DFT results

Crystal, Symmetry, System, Functional, Result
zinc peroxide, "Pa-3, no. 205", "biaxial ε∥ = -1.5%, (001) plane", PBEsol, energy relative to the unstrained structure 3.680 meV/atom; average in-plane stress (σxx + σyy)/2 (tensile > 0) -4.217 GPa
calcite-type cadmium carbonate, -, -, HSE06, calculated min. direct gap 5.323 eV